Task: estimate the r2SCAN meta-GGA result for the complex formed by the In vacancy and a substitutional Si impurity at the In site in CuAu-I ordered In0.5Ga0.5As in P-4m2, no. 115 (In and Ga in alternate (001) planes (the real alloy is mostly random), charge -1, Cs symmetry, local vibrational mode: the 2nd highest of 3) (remark: a nearby empty level may soften the modes too much).
Answer: isotope shift of the harmonic wavenumber (³⁰Si in place of ²⁸Si at the defect's Si) -9.5 cm-1

Q: What does r2SCAN meta-GGA give for Si on Hf's site next to W on Hf's site in monoclinic HfO2 in P21/c (charge +1, C1 symmetry, local vibrational mode: the 2nd highest of 2, mainly a stretch of O-Si) (remark: its lab check passed, but had no case like this)?
A: The isotope shift of the harmonic wavenumber (³⁰Si in place of ²⁸Si at the defect's Si) is -6.9 cm-1 and the isotope shift of the harmonic wavenumber (¹⁸O in place of ¹⁶O at an O 1.66 Å from the defect's Si) is -27.1 cm-1.